Within r²SCAN, a Ga atom (bonded to 6 O; to 5 O without the defect; 2.63 Å from the defect) at interstitial H (charge -1; as a hydroxyl; nearest metals Zn at 2.5 Å, Ga at 2.6 Å, Ga at 2.6 Å, Zn at 2.7 Å and In at 3.0 Å) in amorphous InGaZnO4 (remark: not checked against measurements; a learned potential made the glass; it may ionize in a larger cell; metals trap two of the electrons, and in HSE06 such forms are almost never as stable as charge +1; includes a lasting rearrangement of the glass; without the cell's charged background, about 0.2 eV higher per unit of positive charge; with the core hole its sign may differ) is found to have an initial-state Ga 1s core-level binding energy shift relative to the Ga average in the defect-free film of -0.27 eV and an initial-state Ga 1s core-level binding energy shift relative to the same atom in the defect-free structure of -0.15 eV. A Ga atom (bonded to 5 O; 2.38 Å from the defect) at interstitial H (charge -1; as a hydroxyl; nearest metals Zn at 2.3 Å, Ga at 2.4 Å, In at 2.6 Å, In at 2.6 Å and In at 2.9 Å) in amorphous indium gallium zinc oxide with an atomic ratio of In:Ga:Zn = 10:1:1 was studied in r²SCAN (remark: not checked against measurements; a learned potential made the glass; it may ionize in a larger cell; metals trap two of the electrons, and in HSE06 such forms are almost never as stable as charge +1; includes a lasting rearrangement of the glass; without the cell's charged background, about 0.2 eV higher per unit of positive charge; with the core hole its sign may differ), where its initial-state Ga 1s core-level binding energy shift relative to the Ga average in the defect-free film equals 0.20 eV and its initial-state Ga 1s core-level binding energy shift relative to the same atom in the defect-free structure equals 0.54 eV. A Ga atom (with a share of the trapped electrons; neighbours O at 1.83, 1.90 and 1.95 Å; nearest metal Ga at 2.38 Å; 2.29 Å from the defect) at an O vacancy holding one H (charge -1; as H on metal; the missing O was bonded to 3 Ga; nearest metals Ga at 1.8 Å, Ga at 1.9 Å, Ga at 2.3 Å, Zn at 3.1 Å and Zn at 3.2 Å) in amorphous Ga-Zn-O with Ga:Zn = 1:1 was studied in r²SCAN (remark: not checked against measurements; a learned potential made the glass; metals trap two of the electrons, and in HSE06 such forms are almost never as stable as charge +1; without the cell's charged background, about 0.2 eV higher per unit of positive charge; with the core hole its sign may differ), where its initial-state Ga 1s core-level binding energy shift relative to the Ga average in the defect-free film equals -0.07 eV and its initial-state Ga 1s core-level binding energy shift relative to the same atom in the defect-free structure equals -0.18 eV. A Ga atom (bonded to 6 O; 2.51 Å from the defect) at interstitial H (charge +1; as a hydroxyl; nearest metals Ga at 2.5 Å, Ga at 2.5 Å, Ga at 2.7 Å, Ga at 3.3 Å and Ga at 3.5 Å) in amorphous In-Ga-O with In:Ga = 1:2 was studied in r²SCAN (remark: not checked against measurements; a learned potential made the glass; without the cell's charged background, about 0.2 eV higher per unit of positive charge; with the core hole its sign may differ), where its initial-state Ga 1s core-level binding energy shift relative to the Ga average in the defect-free film equals 0.00 eV and its initial-state Ga 1s core-level binding energy shift relative to the same atom in the defect-free structure equals 0.12 eV. Within r²SCAN, a Ga atom (bonded to 4 O; 2.79 Å from the defect) at interstitial H (charge -1; as a hydroxyl; nearest metals Zn at 2.5 Å, Zn at 2.6 Å, In at 2.6 Å, In at 2.8 Å and Ga at 2.8 Å) in amorphous indium gallium zinc oxide with an atomic ratio of In:Ga:Zn = 2:1:1 (remark: not checked against measurements; a learned potential made the glass; metals trap two of the electrons, and in HSE06 such forms are almost never as stable as charge +1; includes a lasting rearrangement of the glass; without the cell's charged background, about 0.2 eV higher per unit of positive charge; with the core hole its sign may differ) is found to have an initial-state Ga 1s core-level binding energy shift relative to the Ga average in the defect-free film of 0.33 eV and an initial-state Ga 1s core-level binding energy shift relative to the same atom in the defect-free structure of 0.56 eV. A Ga atom (bonded to 4 O and 1 H; to 5 O without the defect; 1.77 Å from the defect) at an O vacancy holding one H (charge +1; as H on metal; the missing O was bonded to 3 Ga; nearest metals Ga at 1.8 Å, Ga at 1.9 Å, Ga at 2.4 Å, Ga at 3.3 Å and Ga at 3.6 Å) in Ga2O3 in the amorphous state was studied in r²SCAN (remark: not checked against measurements; a learned potential made the glass; without the cell's charged background, about 0.2 eV higher per unit of positive charge; with the core hole its sign may differ), where its initial-state Ga 1s core-level binding energy shift relative to the Ga average in the defect-free film equals 0.52 eV and its initial-state Ga 1s core-level binding energy shift relative to the same atom in the defect-free structure equals 0.61 eV. A Ga atom (neighbours O at 1.82, 1.83, 1.85 and 1.92 Å; nearest metal Ga at 2.80 Å; 2.62 Å from the defect) at interstitial H (charge +1; as a hydroxyl; nearest metals Ga at 2.4 Å, Ga at 2.6 Å, In at 2.7 Å, Ga at 2.9 Å and Ga at 3.6 Å) in amorphous In-Ga-O with In:Ga = 1:5 was studied in r²SCAN (remark: not checked against measurements; a learned potential made the glass; without the cell's charged background, about 0.2 eV higher per unit of positive charge; with the core hole its sign may differ), where its initial-state Ga 1s core-level binding energy shift relative to the Ga average in the defect-free film equals 0.17 eV and its initial-state Ga 1s core-level binding energy shift relative to the same atom in the defect-free structure equals 0.28 eV. Within r²SCAN, a Ga atom (bonded to 4 O; to 5 O without the defect; 2.29 Å from the defect) at an O vacancy (charge +2; the missing O was bonded to 3 In and 1 Ga; nearest metals In at 2.2 Å, Ga at 2.3 Å, In at 2.5 Å, In at 2.6 Å and Ga at 3.8 Å) in amorphous In-Ga-O with In:Ga = 1:1 (remark: not checked against measurements; a learned potential made the glass; without the cell's charged background, about 0.2 eV higher per unit of positive charge; with the core hole its sign may differ) is found to have an initial-state Ga 1s core-level binding energy shift relative to the Ga average in the defect-free film of 0.17 eV and an initial-state Ga 1s core-level binding energy shift relative to the same atom in the defect-free structure of 0.28 eV. A Ga atom (bonded to 4 O and 1 H; to 5 O without the defect; 1.87 Å from the defect) at an O vacancy holding one H (charge +1; as H on metal; the missing O was bonded to 3 Ga; nearest metals Ga at 1.8 Å, Ga at 2.0 Å, Ga at 2.3 Å, Ga at 3.3 Å and Zn at 3.4 Å) in amorphous Ga-Zn oxide (Ga:Zn = 2:1) was studied in r²SCAN (remark: not checked against measurements; a learned potential made the glass; without the cell's charged background, about 0.2 eV higher per unit of positive charge; with the core hole its sign may differ), where its initial-state Ga 1s core-level binding energy shift relative to the Ga average in the defect-free film equals 0.63 eV and its initial-state Ga 1s core-level binding energy shift relative to the same atom in the defect-free structure equals 0.67 eV. Within r²SCAN, a Ga atom (bonded to 4 O; to 5 O without the defect; 2.55 Å from the defect) at interstitial H (charge -1; as H on metal; nearest metals Ga at 1.6 Å, Ga at 2.5 Å, Ga at 2.8 Å, Ga at 3.0 Å and Ga at 3.3 Å) in amorphous Ga-Zn-O with Ga:Zn = 5:1 (remark: not checked against measurements; a learned potential made the glass; usually not the lowest form at this charge; without the cell's charged background, about 0.2 eV higher per unit of positive charge; with the core hole its sign may differ) is found to have an initial-state Ga 1s core-level binding energy shift relative to the Ga average in the defect-free film of -0.57 eV and an initial-state Ga 1s core-level binding energy shift relative to the same atom in the defect-free structure of -0.17 eV. Within r²SCAN, a Ga atom (bonded to 4 O; 3.52 Å from the defect) at an O vacancy holding two H (charge +2; as one H on metal and a hydroxyl; the missing O was bonded to 1 In and 2 Ga; nearest metals Ga at 2.0 Å, In at 2.0 Å, Ga at 2.5 Å, Zn at 3.5 Å and Ga at 3.5 Å) in amorphous indium gallium zinc oxide with an atomic ratio of In:Ga:Zn = 2:3:1 (remark: not checked against measurements; a learned potential made the glass; without the cell's charged background, about 0.2 eV higher per unit of positive charge; with the core hole its sign may differ) is found to have an initial-state Ga 1s core-level binding energy shift relative to the Ga average in the defect-free film of -0.17 eV and an initial-state Ga 1s core-level binding energy shift relative to the same atom in the defect-free structure of 0.07 eV. Within r²SCAN, a Ga atom (bonded to 4 O; 3.57 Å from the defect) at an O vacancy holding two H (charge +2; as one H on metal and a hydroxyl; the missing O was bonded to 1 In and 2 Ga; nearest metals Ga at 1.6 Å, Ga at 2.0 Å, In at 2.6 Å, Ga at 3.2 Å and Ga at 3.3 Å) in amorphous indium gallium zinc oxide with an atomic ratio of In:Ga:Zn = 1:4:1 (remark: not checked against measurements; a learned potential made the glass; without the cell's charged background, about 0.2 eV higher per unit of positive charge; with the core hole its sign may differ) is found to have an initial-state Ga 1s core-level binding energy shift relative to the Ga average in the defect-free film of 0.48 eV and an initial-state Ga 1s core-level binding energy shift relative to the same atom in the defect-free structure of 0.16 eV. A Ga atom (bonded to 4 O; 3.58 Å from the defect) at interstitial H (charge -1; as H on metal; nearest metals In at 1.8 Å, Zn at 2.2 Å, Zn at 2.9 Å, Zn at 2.9 Å and Ga at 3.1 Å) in amorphous indium gallium zinc oxide with an atomic ratio of In:Ga:Zn = 1:3:2 was studied in r²SCAN (remark: not checked against measurements; a learned potential made the glass; usually not the lowest form at this charge; includes a lasting rearrangement of the glass; without the cell's charged background, about 0.2 eV higher per unit of positive charge; with the core hole its sign may differ), where its initial-state Ga 1s core-level binding energy shift relative to the Ga average in the defect-free film equals 0.07 eV and its initial-state Ga 1s core-level binding energy shift relative to the same atom in the defect-free structure equals 0.05 eV. A Ga atom (bonded to 4 O; 3.44 Å from the defect) at an O vacancy (charge +2; the missing O was bonded to 1 In and 3 Zn; nearest metals Zn at 2.0 Å, Zn at 2.3 Å, In at 2.4 Å, Zn at 2.6 Å and Zn at 3.3 Å) in amorphous In-Ga-Zn oxide (In:Ga:Zn = 1:1:4) was studied in r²SCAN (remark: not checked against measurements; a learned potential made the glass; without the cell's charged background, about 0.2 eV higher per unit of positive charge; with the core hole its sign may differ), where its initial-state Ga 1s core-level binding energy shift relative to the Ga average in the defect-free film equals 0.33 eV and its initial-state Ga 1s core-level binding energy shift relative to the same atom in the defect-free structure equals 0.30 eV. A Ga atom (bonded to 4 O; 3.69 Å from the defect) at an O vacancy holding two H (charge 0; as two H on metals; the missing O was bonded to 1 In, 1 Ga and 2 Zn; nearest metals Zn at 2.0 Å, Zn at 2.0 Å, Ga at 2.5 Å, In at 2.8 Å and Zn at 3.1 Å) in amorphous indium gallium zinc oxide with an atomic ratio of In:Ga:Zn = 2:1:2 was studied in r²SCAN (remark: not checked against measurements; a learned potential made the glass; includes a lasting rearrangement of the glass; with the core hole its sign may differ), where its initial-state Ga 1s core-level binding energy shift relative to the Ga average in the defect-free film equals 0.00 eV and its initial-state Ga 1s core-level binding energy shift relative to the same atom in the defect-free structure equals -0.12 eV. A Ga atom (bonded to 5 O; 3.75 Å from the defect) at an O vacancy holding one H (charge -1; as H on metal; the missing O was bonded to 3 In and 1 Zn; nearest metals In at 1.9 Å, In at 2.2 Å, In at 2.2 Å, In at 2.4 Å and Zn at 2.9 Å) in amorphous indium gallium zinc oxide with an atomic ratio of In:Ga:Zn = 4:2:3 was studied in r²SCAN (remark: not checked against measurements; a learned potential made the glass; it may ionize in a larger cell; metals trap two of the electrons, and in HSE06 such forms are almost never as stable as charge +1; without the cell's charged background, about 0.2 eV higher per unit of positive charge; with the core hole its sign may differ), where its initial-state Ga 1s core-level binding energy shift relative to the Ga average in the defect-free film equals -0.27 eV and its initial-state Ga 1s core-level binding energy shift relative to the same atom in the defect-free structure equals -0.07 eV.